Calculated properties

Task: estimate the r²SCAN result for interfacial Ga in the coincidence cell of Cu(111) on Ta-terminated trigonal Ta2N(0001) (one solute atom per 0.72 nm², matched at 13:9 surface cells, rotated by 13.9°, Ta2N strained by -1.2% and -1.2%) (remark: this method missed its lab check; an idealized interface, with no sites tried inside the Ta2N; the conductor would break within itself first).
Answer: Rice-Wang ΔW_sep per solute, solute retained on the cleaved Ta2N surface (< 0 embrittling) -0.02 eV and ΔW_sep (solute on the Ta2N fracture surface) 0.00 J m-2

Q: What does HSE06 on r²SCAN geometries give for an O atom (bonded to 1 In and 2 Ga; 3.76 Å from the defect) at an O vacancy (charge 0; the missing O was bonded to 2 Ga and 1 Zn; nearest metals Ga at 1.5 Å, Ga at 1.6 Å, Zn at 1.9 Å, Ga at 3.5 Å and Zn at 3.5 Å) in amorphous InGaZnO_x (In/Ga/Zn molar ratio 1/3/2) (remark: such values missed their lab check; a learned potential made the glass)?
A: The NQCC C_Q for ¹⁷O is 5.21 MHz.

Task: estimate the ωB97M-V//r²SCAN+rVV10 with a CCSD(T) cluster correction result for the etch step (*N)2(*NH)Si(NH2) + HBr(g) → (*N)2(*NH)SiBr + NH3(g) (HBr replacing NH2) on β-Si3N4(0001) with a NH2 coverage of 6.0 nm⁻² and a NH coverage of 6.0 nm⁻² (1.50 nm² cell) (remark: not checked against measurements; a proton is already shared or passed in the adsorbed state).
Answer: adsorption energy of the reactant in the initial state, negative when bound -1.01 eV

Q: What does HSE give for N_O point defect close to the interface of amorphous HfO2 on amorphous InGa3Zn2O8 (0.1 Å into the amorphous InGa3Zn2O8 from interface 1, at a site bonded to 2 Hf + 1 In) (remark: one site in one model; one charge is only metastable; the glass itself may hold the carrier; includes a wider rearrangement of the stack; not converged with the cell's size; this method missed its lab check)?
A: The Et − Ev (+3/+2), a-InGa3Zn2O8 is 2.92 eV, the (+3/+2) charge transition level below the CBM of amorphous InGa3Zn2O8 is -0.06 eV, the Et − Ev (+3/+2), a-HfO2 is 2.36 eV, the (+3/+2) charge transition level below the CBM of amorphous HfO2 is 3.19 eV, the Et − Ev (+2/-1), a-InGa3Zn2O8 is 2.93 eV and the (+2/-1) charge transition level below the CBM of amorphous InGa3Zn2O8 is -0.07 eV.

Q: What does RPBE//rev-vdW-DF2 give for the reaction Ru(C6H6)(chd)* → Ru(cyclo[CH2CHCHCHCHCH])(C6H6)* + H* on Ru(10-11) (chd: 1,3-cyclohexadiene)?
A: The reaction barrier measured from the adsorbed reactant is 1.04 eV and the transition-state energy referenced to the vapor-phase reactant is 0.90 eV.

Q: What does rev-vdW-DF2 give for the band of the rock of CH3 bonded to Si (mixed with the motion of the slab's own bonds; 4 modes per cell) at the reacting site before the step O-H* + SiMe3(NMe2) → O-SiMe3* + HNMe2 on α-cristobalite SiO2(101) surface with 2.4 trimethylsiloxy and 2.4 OH groups per nm² (1.6 nm² cell) (remark: such values missed their lab check in r2SCAN+rVV10; one of several forms of this termination; less sure, as it couples to atoms that were held)?
A: The harmonic band position averaged over modes with intensities as weights is 775 cm⁻¹.

Task: estimate the HSE06 on r²SCAN geometries result for a Zn atom (bonded to 4 O; 2.43 Å from the defect) at interstitial H (charge -1; as a hydroxyl; nearest metals Zn at 2.4 Å, Ga at 2.5 Å, Ga at 2.6 Å, Zn at 2.7 Å and Ga at 3.0 Å) in a-Ga-Zn-O (cation ratio Ga:Zn = 1:1) (remark: such values missed their lab check; a learned potential made the glass; metals trap two of the electrons; includes a lasting rearrangement of the glass).
Answer: nuclear quadrupole coupling constant C_Q of ⁶⁷Zn -23.4 MHz

Q: What does LAK on r²SCAN geometries give for an In atom (bonded to 5 O; to 6 O without the defect; 3.65 Å from the defect) at interstitial H (charge -1; as H on metal; nearest metals Ga at 1.7 Å, Ga at 1.9 Å, Ga at 2.8 Å, Ga at 2.9 Å and In at 3.3 Å) in amorphous In-Ga-Zn oxide (In:Ga:Zn = 3:2:1) (remark: such values missed their lab check, which had only other elements; a learned potential made the glass; usually not the lowest form at this charge)?
A: The C_Q(¹¹⁵In) is 202 MHz.

Task: estimate the r²SCAN+rVV10 result for a shorted capacitor of polar (Pca21) Hf0.5Zr0.5O2 (001) between Mo(110) electrodes (8 cation planes thick, ordered alloy, bcc Mo strained to fit the film, abrupt single-domain model, polarization counted from cubic fluorite, polarized from bottom to top, with one added H atom in the top electrode, one per 79 Å², neutral cell, planes counted from the interface that the polarization points away from) (remark: not checked against measurements).
Answer: avg. cation Bader charge, cation plane no. 1 2.45 e, avg. cation Bader charge, cation plane no. 2 2.67 e, avg. cation Bader charge, cation plane no. 3 2.67 e, avg. cation Bader charge, cation plane no. 4 2.67 e, avg. cation Bader charge, cation plane no. 5 2.67 e and avg. cation Bader charge, cation plane no. 6 2.67 e

Task: estimate the r²SCAN result for an In atom (bonded to 6 O; 3.35 Å from the defect) at interstitial H (charge -1; as a hydroxyl; nearest metals Ga at 2.3 Å, Ga at 2.6 Å, In at 2.6 Å, Ga at 2.6 Å and In at 2.7 Å) in amorphous In-Ga oxide (In:Ga = 1:1) (remark: not checked against measurements; a learned potential made the glass; metals trap two of the electrons, and in HSE06 such forms are almost never as stable as charge +1; includes a lasting rearrangement of the glass; without the cell's charged background, about 0.2 eV higher per unit of positive charge; with the core hole its sign may differ).
Answer: initial-state chemical shift of the In 1s binding energy from its mean in the defect-free film -0.28 eV and In 1s binding energy shift without final-state effects, relative to the same atom in the absence of the defect 0.14 eV

Task: estimate the r²SCAN+rVV10//rev-vdW-DF2 result for CH3CH2I* decomposition to CH3CHI* and H* on the (111) face of iridium carrying 3.1 acetylacetonate groups per square nanometer (1.61 nm² cell, acac: acetylacetonate) (remark: not checked against measurements; the layer rearranges into a higher form than its reference, and a lower one may exist; the layer rearranges into a lower form than its reference; the layer has a lower arrangement that the search missed; the search may have missed a lower arrangement of the layer).
Answer: reaction energy with each species adsorbed separately 0.41 eV

Task: estimate the r²SCAN result for the Zn(In) defect in indium aluminum phosphide (InAl3P4) (P-43m) (an ordered alloy).
Answer: Bader charge of the Zn atom in charge state 0 0.66 e and Bader charge of the Zn atom in charge state -1 0.66 e

Q: What does ωB97M-V/SMD//B3LYP-D4 give for the aqueous cleavage of the Si-N bond of Si(OPO(OH)2)(OH)2-NHSiH3 (a cluster model of nitride in phosphoric acid) by water (helped by NH3) (3 further explicit waters, etchant at 1 mol/L, associative path) (remark: this method missed its lab check; ωB97M-V's Si-N barriers are far below those from measured etch rates)?
A: The electronic part (gas phase) of the Gibbs activation barrier at 25 °C is 107.6 kJ mol⁻¹, the continuum solvation contribution to the Gibbs energy of activation at 25 °C is -56.1 kJ mol⁻¹, the ΔZPVE term in ΔG‡ (25 °C) is 0.7 kJ mol⁻¹, the thermal enthalpy correction to ΔG‡ (excluding ZPE) at 25 °C is -1.3 kJ mol⁻¹ and the entropy correction (-TΔS) to the Gibbs activation energy at 25 °C is 2.2 kJ mol⁻¹.

Q: What does HSE give for a La(Al)-Cl(O) pair in corundum (Al2O3) (in its lowest form at each charge) (remark: not checked against measurements)?
A: The E_f(strained) − E_f(unstrained) for q = +1 at EF = E_VBM, hydrostatic ΔV/V0 = -1.5% is 697 meV, the E_f(strained) − E_f(unstrained) for q = +1 at EF = E_VBM, hydrostatic ΔV/V0 = +1.5% is -680 meV, the ΔE_form (-2% biaxial strain, (001) plane, q = +1, EF at VBM) is 1841 meV, the ΔE_form (+2% biaxial strain, (001) plane, q = +1, EF at VBM) is -1514 meV, the change in defect formation energy at -1% strain under uniaxial stress along [100] for charge state +1, most favorable orientation, Fermi level at the VBM is 300 meV and the change in defect formation energy at +1% strain under uniaxial stress along [100] for charge state +1, most favorable orientation, Fermi level at the VBM is -287 meV.

Q: What does r²SCAN+rVV10 give for one monolayer of SnGeSe2 in the SnS structure type, oriented with Ge,Se above and Sn,Se below (uniform polarization reversal at fixed lattice, s is the path length over all atoms) (remark: not checked against measurements)?
A: The total energy at path coordinate s = 0.18 Å referenced to the starting point is 42.0 meV per 4-atom cell, the total energy at path coordinate s = 0.4 Å referenced to the starting point is 132.3 meV per 4-atom cell, the total energy at path coordinate s = 0.64 Å referenced to the starting point is 134.0 meV per 4-atom cell, the total energy at path coordinate s = 0.84 Å referenced to the starting point is 146.0 meV per 4-atom cell, the total energy at path coordinate s = 1.02 Å referenced to the starting point is 217.2 meV per 4-atom cell and the total energy at path coordinate s = 1.25 Å referenced to the starting point is 288.3 meV per 4-atom cell.

Q: What does r²SCAN give for ruthenium oxide (RuO2) (P42/mnm) (rutile-type structure, in tension along [001], other stresses relaxed)?
A: The lowest vibrational frequency of a small supercell strained 10% in tension (rigid translations removed, imaginary shown as negative) is 1.31 THz and the lowest vibrational frequency of a small supercell strained 12.5% in tension (rigid translations removed, imaginary shown as negative) is 1.15 THz.

Task: estimate the rev-vdW-DF2 result for the surface reaction SiH4_ad → SiH3_ad + H_ad on Si-terminated NiSi2(111) in the presence of 13.0 coadsorbed Ni per nm² (1.15 nm² cell).
Answer: silicon-hydrogen distance in the activated complex (bond being broken) 2.63 Å, absolute value of the transition-state imaginary frequency, frozen slab 235 cm⁻¹, net adsorbate charge at the transition state from Bader analysis -0.02 e and zero-point vibrational energy correction to the forward reaction barrier -0.04 eV

Q: What does ωB97M-V/SMD//B3LYP-D4 give for water attack on SiH(SiH3)2-H (a cluster analogue of silicon) with Si–H bond rupture in aqueous media (6 further explicit waters, in pure water, associative path) (remark: this method missed its lab check; the change with temperature is unreliable)?
A: The effective activation Gibbs energy at 80 °C (maximum rise above the lowest preceding minimum, reactants included) is 125.4 kJ mol⁻¹, the log10 k (Eyring, per bond, k in s⁻¹, 80 °C, pure water) is -5.7, the effective activation Gibbs energy at 160 °C (maximum rise above the lowest preceding minimum, reactants included) is 139.5 kJ mol⁻¹ and the log10 k (Eyring, per bond, k in s⁻¹, 160 °C, pure water) is -3.9.

Q: What does r²SCAN give for layered hexagonal (held flat) AlN with Be on 4.17% of the cation sites and Ti on 4.17% of the cation sites (stress-free, one quasi-random Al44Be2Ti2N48 cell) (remark: not checked against measurements)?
A: The lattice parameter a is 3.284 Å and the c-axis length is 4.162 Å.

Task: estimate the HSE06 on r²SCAN geometries result for Ti diffusion via vacancies in hafnium carbide (HfC) (Fm-3m) (on Hf's site, paired with a vacancy of Hf) (remark: not checked against measurements; a lower path may be missing; a hybrid on so coarse a k-mesh is unreliable in a metal; activation energies built on it missed their lab check).
Answer: migration barrier in all three dimensions 5.96 eV and E_saddle,max (solute hops) − E_min (solute–vacancy pair) 5.96 eV

Q: What does r²SCAN give for an Y(Zr)-N(O) pair in hafnium zirconium oxide (HfZrO4) (Pc) (polar orthorhombic phase, Hf and Zr in alternate (001) planes, charge 0, on the O site with 2 Hf at 2.04 to 2.13 Å and 1 Zr at 2.17 Å, atom: Y with 7 O at 2.16 to 2.99 Å and 1 N at 2.41 Å, part of the defect)?
A: The ground-state Bader charge of Y is 2.23 e.

Task: estimate the r²SCAN+rVV10//rev-vdW-DF2 result for the reaction SiH2I2* → SiHI2* + H* on Si-terminated MnP-type RhSi(011) (axes b < a < c) precovered with 4.4 PF3 per nm² (1.58 nm² cell) (remark: not checked against measurements).
Answer: reaction energy with each species adsorbed separately -0.43 eV

Task: estimate the HSE result for interstitial H near the interface of SiO2 on relaxed Si0.25Ge0.75(001) (0.4 Å into the Si0.25Ge0.75 from interface 1, bonded to 2 Si at charge +1, bonded to 1 Si at charge -1, Fermi level at the VBM of Si0.25Ge0.75, against H2 molecules) (remark: one site in one model; its rebonding leaves an atom further out short of a bond; not checked against measurements).
Answer: E_f (q = -1) 1.70 eV

Task: estimate the HISS result for H interstitial near the Si(001) interface with Al2O3 (0.2 Å into the amorphous Al2O3 from interface 1, the upper (001) face of Si against Al2O3, bonded to 1 O at charge +1, bonded to 1 Si at charge -1, Fermi level at the VBM of Si, against H2 molecules) (remark: one site in one model; not checked against measurements).
Answer: E_f (q = -1) 1.43 eV

Task: estimate the harmonic transition-state theory on rev-vdW-DF2 result for the MoSi2(110) surface step SiBr3I(a) → SiBr3(a) + I(a) (tetragonal phase, Mo/Si-terminated) (remark: this method missed its lab check on barriers; the barrier may be too low, as DFT didn't follow the whole path).
Answer: log10 of the forward rate constant in s⁻¹ at 200 °C 8.9, log10 of the forward rate constant in s⁻¹ at 300 °C 9.5, log10 of the forward rate constant in s⁻¹ at 400 °C 9.9, log10 of the reverse rate constant in s⁻¹ at 300 °C, per site at unit coverages 4.1 and log10 γ at 300 °C, γ = reaction probability per gas-surface collision 0.0

Q: What does HSE give for P on Si's site near the interface of SiO2 on Si0.75Ge0.25(001) strained to Si (1.1 Å into the amorphous SiO2 from interface 1, at a site bonded to 4 O) (remark: one site in one model; one charge is only metastable; this method missed its lab check)?
A: The Et − Ev (+1/-1), a-SiO2 is 4.73 eV and the (+1/-1) charge transition level below the CBM of amorphous SiO2 is 2.74 eV.

Q: What does r²SCAN+rVV10 on rev-vdW-DF2 geometries give for an ordered monolayer of the phosphonic acid C2H7O3P (R-PO(OH)2 → RPO3H* + ½ H2, R = ethyl) on clean tantalum (110) surface (3.72 molecules per nm², 2 per cell) (remark: this kind of calculation missed its lab check; such changes were mostly too negative)?
A: The ΔWF upon coating is -3.07 eV.

Q: What does HISS + one-dimensional multiphonon theory with HSE06 coupling give for the As(O) defect in cubic In2O3 (net spin 0 μB at charge +5 and 1 μB at charge +4, in a metastable form at charge +5) (remark: it has rearranged away from the named sites; one charge is never the lowest (negative U); an unsure charge correction; one vibration describes it poorly; from an extrapolated curve; other routes probably dominate; such values missed their lab check badly, and real capture can be far faster)?
A: The electron capture cross section by direct multiphonon emission at 300 K for the defect in charge state +5 is 8.1e-23 cm².

Task: estimate the G0W0@ωB97X-D3(BJ)//ωB97X-D3(BJ) result for gaseous CCl3O (name: trichloromethoxy radical) (remark: not checked against measurements).
Answer: ionization energy of occupied level 13, counted from the highest, degenerate levels grouped 17.0 eV, ionization energy of occupied level 14, counted from the highest, degenerate levels grouped 17.2 eV, ionization energy of occupied level 15, counted from the highest, degenerate levels grouped 17.5 eV, ionization energy of occupied level 16, counted from the highest, degenerate levels grouped 17.5 eV, ionization energy of occupied level 17, counted from the highest, degenerate levels grouped 18.0 eV and ionization energy of occupied level 18, counted from the highest, degenerate levels grouped 20.4 eV

Task: estimate the HSE06 on r²SCAN geometries result for an O atom (bonded to 3 In; 2.87 Å from the defect) at interstitial H (charge +1; as a hydroxyl; nearest metals In at 2.4 Å, Zn at 2.5 Å, Zn at 2.6 Å, In at 2.6 Å and In at 2.6 Å) in amorphous InGaZnO_x (In/Ga/Zn molar ratio 3/1/1) (remark: such values missed their lab check; a learned potential made the glass).
Answer: NQCC C_Q for ¹⁷O 5.26 MHz

Q: What does r²SCAN give for α-Ga2O3 (R-3c) doped with Sn on 1.56% of the Ga sites (6.5×10²⁰ cm⁻³) (periodic array of neutral dopants, at the undoped r2SCAN lattice, no spin-orbit coupling) (remark: not checked against measurements)?
A: The v_doped/v_undoped (band velocity at the Fermi surface, supercell folding corrected) is 0.99, the fraction of spectral weight remaining in the unfolded band at the Fermi surface (FS) is 96 %, the Sn-derived fraction of the band at the Fermi level EF is 3.2 % and the site-projected band weight at the Fermi surface (replaced atom, before doping) is 0.8 %.

Q: What does optB88-vdW//rev-vdW-DF2 give for Al(CH3)3 on Al-terminated Al3Ti(110) with 6.4 I atoms per nm² preadsorbed (1.4 nm² cell) (remark: the same calculation in rev-vdW-DF2 missed its lab check on clean surfaces; the layer has a lower arrangement that the search missed)?
A: The E_ads (negative if bound) is -0.63 eV.